When Mn2Ti (space group P6_3/mmc, no. 194) is calculated with PBE, the lattice constant a is 4.731 angstrom and the unit-cell edge length c is 7.818 angstrom. As measured, it has a = 4.832, c = 7.93 Å (C14).
We ran r²SCAN0 on MnCu6La4S10 (space group P-1, no. 2) and found that its lattice constant a is 6.638 angstrom, its lattice constant b is 7.312 angstrom, its unit-cell edge length c is 8.806 angstrom, its lattice angle α is 83.56 degrees, its crystallographic angle β is 74.50 degrees and its angle between the a and b axes is 89.98 degrees.
When C14 Mn2Nb is calculated with vdW-DF3-opt2, the lattice constant a is 4.776 angstrom and the unit-cell edge length c is 7.847 angstrom. When it is measured, a = 4.891, c = 7.969 Å (MgZn2 type (C14)).
When wurtzite ZnO (space group P6_3mc, no. 186) is calculated with SCAN, the lattice constant a is 3.230 angstrom and the unit-cell edge length c is 5.206 angstrom. Experiment gives ZnO (P63mc) a = 3.25, c = 5.2 Å.